{"compound": "NbB2", "space_group": "P6/mmm", "system": "In migration by the interstitial mechanism", "method": "PBEsol on r2SCAN geometries", "remark": "not checked against measurements", "migration energy in the (001) plane [eV]": 2.37, "upper bound on the migration barrier for three-dimensional diffusion [eV]": 4.58, "highest saddle-point energy along the In diffusion path relative to bulk In [eV]": 14.59, "E_int − E_min, with E_int for the true interstitial and E_min for the lowest-energy form, on a host site [eV]": 1.91, "migration barrier for purely interstitial diffusion, without occupying a host lattice site [eV]": 2.66}
{"compound": "Ag atom inserted into amorphous La₂O₃", "system": "charge +1, Fermi level at the gap centre, ⟨lowest-energy site⟩ averaged over the simulation cells", "method": "HSE06 on r2SCAN geometries", "remark": "not checked against measurements; a learned potential made the glass; the glass settled further in some cells", "incorporation energy relative to an isolated Ag atom [eV]": -1.55}
{"compound": "SiO₂ (amorphous, surface OH: 4.1 nm⁻²)", "system": "band of the bend of OH bonded to Si (mixed with the Si-O stretch of OH bonded to Si; motion of the slab's own bonds; the highest in wavenumber of 3 such; one mode per cell) at the reacting site before the step O-H* + O-MoOCl3* → (O)2MoOCl2* + HCl (earlier: MoOCl4 binds at O-H and loses Cl as HCl), in-plane cell area of 1.5 nm²", "method": "r2SCAN+rVV10", "remark": "one small patch, and a learned potential made the glass", "band composition (share of the assigned motion) [%]": 46}
{"compound": "fluorinated (001) surface of monoclinic HfO₂ with a bridging F coverage of 7.6 nm⁻²", "system": "Hf atom (bonded to 4 N, and to O and F of the surface) of intact adsorbed Hf(NMe2)4, adsorbed at a surface density of 0.95 × 10¹⁴ per cm²", "method": "HSE06 ΔSCF on r2SCAN+rVV10 geometries", "remark": "its lab check passed, but had no case like this; one of several forms of this termination; the surface is metastable, as it has a lower form; its calibration, in a metal, may not carry over; less sure for a transition metal in a compound", "Hf 4f7/2 core-level binding energy (CLBE, from the surface's pre-adsorption vacuum level, aligned to one measured peak) [eV]": 21.61}
{"compound": "4-atom Mn cluster on the clean buckled-dimer Si(100)-p(2×2) surface", "system": "no reaction with the surface", "method": "rev-vdW-DF2", "remark": "the same calculation in r2SCAN+rVV10 missed its lab check; an atom lies within the surface; the heaped form may be barely stable, or a saddle; its magnetic state differs between methods; the flat form isn't level", "heaped or upright form energy, taken relative to the flat-lying form [eV]": 0.42}
{"compound": "interstitial O near the SiO₂/Si(110) interface", "system": "on the a-SiO₂ side, 4.8 Å from interface 1, bonds to Si: 2 at charge 0, 2 at charge -2", "method": "HISS", "remark": "one site in one model; one charge is only metastable; the defect moves or rebonds away from this site; not converged with the cell's size; its depth differs with its charge; the same calculation in HSE06 missed its lab check", "defect level (-1/-2) above E_V of silicon [eV]": -0.52}
{"compound": "amorphous In-Ga oxide (In:Ga = 1:2)", "system": "O atom (bonded to 2 In and 1 Ga at 1.78 to 2.12 Å), defect-free, quenched sample 8", "method": "HSE06 on r2SCAN geometries", "remark": "such values missed their lab check; a learned potential made the glass", "C_Q(¹⁷O) [MHz]": 5.86}
{"compound": "monoclinic ZrO₂", "system": "Ba-for-Zr substitution (BaZr), total spin moment of 1 μB in the +1 charge state and 0 μB in the 0 charge state", "method": "DFT-r2SCAN", "remark": "the same atoms are lower as another defect; from an extrapolated curve; such barriers missed their lab check, and real ones can be far lower", "ΔE_b for electron capture, q = +1 (classical, from potential energy curves along the configuration coordinate) [eV]": 1.15, "Marcus barrier height for electron trapping at the defect with charge +1 [eV]": 2.23}
{"compound": "wurtzite GaN", "space_group": "P63mc", "system": "Mn on Ga's site next to interstitial F, in its lowest form at each charge", "method": "DD-r2SCAN", "remark": "not checked against measurements", "(-1/0) defect level above the top of the valence band [eV]": 1.30, "∂(ε(0/-1) − E_VBM)/∂P [meV/GPa]": 13, "pressure coefficient of the energy separation from the (0/-1) level up to the CBM [meV/GPa]": 25}
{"compound": "aqueous cleavage of the Ti-N bond of Ti(OOH)(OH)2-NHTi(OH)3 (a cluster model of titanium nitride in peroxide) by HF2⁻", "system": "extra explicit waters: 3, etchant: 1 M, path: new group binds to the metal first", "method": "ωB97M-V/SMD//B3LYP-D4", "remark": "this method missed its lab check; the change with temperature is unreliable; a structure keeps a stray imaginary mode; rough, as its top isn't a saddle; the metal has fewer neighbors than in many solids, so may react far more easily than its film; the metal may hold too few waters; ωB97M-V's barriers on metals are below measured ones; forms with a further bridge, which can be much lower, were left out", "overall free-energy barrier ΔG‡ (80 °C, largest climb from the reactants or any earlier minimum) [kJ mol⁻¹]": 24.4, "log10 k (Eyring, per bond, k in s⁻¹, 80 °C, 1 M etchant)": 9.3}
{"compound": "gas-phase dissociative electron attachment e⁻ + ScH(OiPr)2 → Sc(OiPr)2 + H⁻", "method": "ωB97M-V//ωB97X-D3(BJ)", "remark": "not checked against measurements", "thermodynamic threshold (T = 0 K) [eV]": 2.36}
{"compound": "the gas-phase addition MoO2(acac)2 + SiH4 → Mo(SiH3O)(acac)2(OH)", "system": "acac: acetylacetonate", "method": "PBE0-D3(BJ)//ωB97X-D3(BJ)", "remark": "not checked against measurements", "enthalpy change of the reaction at 298 K [kJ mol⁻¹]": -131.9}
{"compound": "ligand redistribution MoHCl₄(g) + SiH₄(g) → MoH₂Cl₃(g) + SiH₃Cl(g)", "method": "transition-state theory with Eckart tunneling on ωB97M-V//ωB97X-D3(BJ) (ωB97X-V for some structures)", "remark": "not checked against measurements", "log10 of the reaction efficiency k/k_coll at 100 °C in the high-pressure limit": -10.5, "log10 of the reaction efficiency k/k_coll at 200 °C in the high-pressure limit": -9.3, "log10 of the reaction efficiency k/k_coll at 300 °C in the high-pressure limit": -8.4, "log10 of the reaction efficiency k/k_coll at 400 °C in the high-pressure limit": -7.8}
{"compound": "clean rutile SnO₂(110) slab", "system": "ordered monolayer of the amine C12H27N (R-NH2 → RNH2*, R = dodecyl), surface density 4.66 molecules per nm², 2 in each cell", "method": "r2SCAN+rVV10 on rev-vdW-DF2 geometries", "remark": "not checked against measurements; sensitive to the slab's thickness; not every molecule is bonded to the surface", "reaction energy per molecule relative to the uncoated surface and gas-phase molecules (negative = favorable) [eV]": -2.35}
{"compound": "zinc-blende GaAs", "space_group": "F-43m", "system": "B on Ga's site next to interstitial H, charge +1, Cs symmetry, local vibrational mode: the 4th highest of 6", "method": "DFT-r2SCAN", "remark": "the structure may be metastable in r2SCAN", "harmonic vibrational frequency shift on substituting ¹⁰B for the defect's ¹¹B [1/cm]": 22.4}
{"compound": "low-density amorphous InGaZnO₄ (5.24 g/cm³)", "system": "Zn atom (bonded to 4 O; 3.40 Å from the defect) at interstitial H (charge +1; as a hydroxyl; nearest metals Ga at 2.4 Å, In at 2.6 Å, Zn at 2.7 Å, Ga at 2.9 Å and Zn at 3.4 Å)", "method": "DFT-r2SCAN", "remark": "such values missed their lab check; a learned potential made the glass", "⁶⁷Zn NQCC (C_Q) [MHz]": 19.3, "EFG tensor asymmetry": 0.44}
{"compound": "aqueous conversion of [Ti(C5H7O2)2(H2O)2]²⁺ (octahedral, singlet, ligand bound by 4 carbonyl O) to [Ti(C5H7O2)2(H2O)3]²⁺ (capped trigonal prismatic, singlet, ligand bound by 4 carbonyl O)", "system": "balanced by liquid water; ligand, in any protonation state: acetylacetonate", "method": "LC-ωPBE-D3(BJ)/SMD//B3LYP-D4 with no outer waters", "remark": "not checked against measurements", "ΔG⦵ at 25 °C [kJ mol⁻¹]": 24.3}
{"compound": "gas-phase oxidative addition TaHCp2 + HF → TaH2Cp2F", "method": "transition-state theory with Eckart tunneling on PW6B95-D3(BJ)//ωB97X-D3(BJ)", "remark": "the same calculation in ωB97M-V missed its lab check on rates; needs a change of spin, so may be far slower; overstated, as the saddle lies below the reactants; may be far slower at low pressure; a path in another spin may be far faster; strong spin-orbit coupling is left out", "decadic logarithm of the infinite-pressure rate coefficient in cm³ s⁻¹ molecule⁻¹ for the singlet route at 100 °C": -10.8, "decadic logarithm of the infinite-pressure rate coefficient in cm³ s⁻¹ molecule⁻¹ for the singlet route at 200 °C": -11.4, "decadic logarithm of the infinite-pressure rate coefficient in cm³ s⁻¹ molecule⁻¹ for the singlet route at 300 °C": -11.8, "decadic logarithm of the infinite-pressure rate coefficient in cm³ s⁻¹ molecule⁻¹ for the singlet route at 400 °C": -12.0}
{"compound": "the gas-phase silylation ZrF4 + SiH2Cl2 → Zr(SiHCl2)F3 + HF", "method": "ωB97M-V//ωB97X-D3(BJ)", "Eckart tunnelling factor κ at 100 °C for the highest TS": 1, "Eckart tunnelling factor κ at 200 °C for the highest TS": 1, "Eckart tunnelling factor κ at 300 °C for the highest TS": 1, "Eckart tunnelling factor κ at 400 °C for the highest TS": 1}
{"compound": "the gas-phase dissociation ScCl3(thf)⁺ → ScCl3⁺ + THF", "system": "thf: tetrahydrofuran", "method": "ωB97M-V//ωB97X-D3(BJ)", "remark": "not checked against measurements", "dissociation energy at 0 K [eV]": 2.79}
{"compound": "amorphous In-Zn oxide (In:Zn = 1:1)", "system": "O atom (bonded to 2 In and 2 Zn; 3.14 Å from the defect) at an O vacancy (charge 0; the missing O was bonded to 2 In and 2 Zn; nearest metals Zn at 1.7 Å, In at 1.8 Å, In at 2.1 Å, Zn at 2.3 Å and Zn at 3.0 Å)", "method": "DFT-r2SCAN", "remark": "such values missed their lab check; a learned potential made the glass", "C_Q(¹⁷O) [MHz]": 1.77, "EFG tensor asymmetry": 0.76}
{"compound": "adsorbate-free Ru(0001)", "system": "band of the Ru-O stretch of O bonded to Mo and Ru (one mode per cell) at the reacting site after the step MoO2Cl* → MoO2* + Cl* (earlier: MoO2Cl2 dissociates at its bond to Cl), in-plane cell area of 1.0 nm²", "method": "DFT-PBEsol", "remark": "the product may have lower forms", "mean bond distance of the stretching bonds [Å]": 2.049}
{"compound": "an extra C atom in amorphous WN", "system": "mean over cells, without zero-point energy", "method": "RPBE on rescaled r2SCAN geometries", "remark": "not checked against measurements; a most stable site has a host atom moved to another place, and a lower one may have been missed; a lower path may have been missed; a cell of the glass isn't fully settled; the settled glass's own saddles weren't calculated, which makes the barrier unsure; an unconverged hop may be higher; for H in metallic glasses such barriers are mostly above the measured ones; a learned potential made the glass", "diffusion activation energy E_D [eV]": 3.15}
{"compound": "AlH(CH₃) adsorbed on an aluminum-terminated Al₃Ta(110) slab precovered with 7.2 bromine atoms per nm²", "system": "in-plane cell area 1.4 nm²", "method": "rev-vdW-DF2", "remark": "the surface itself rearranges; an adsorbed state may be short-lived; the layer has a lower arrangement that the search missed; may include a further rebuilding of the surface", "closest H(ads)–Ta(surf) contact [Å]": 1.96, "Al–C bond distance in the adsorbate [Å]": 1.95, "C–H bond distance in the adsorbate [Å]": 1.10, "Al–H bond distance in the adsorbate [Å]": 1.78}